Crystal & Case & Theory & Remark & Static sublimation energy (no vibrations) [kJ/mol] & Sublimation enthalpy at 298 K [kJ/mol] & D4 dispersion part of the static sublimation energy [kJ/mol] \\
\hline
sublimation Ga2(C4H7O3)2(Me)4(s) → Ga2(C4H7O3)2(Me)4(g) (C4H7O3 has SMILES COC(=O)C(C)[O-]) & molecular crystal, space group P21/c, 2 formula units per primitive cell & PBE0-D4//rev-vdW-DF2 & the same calculation in rev-vdW-DF2 missed its lab check on differences between like compounds & 132.7 & 126.0 & 130.0 \\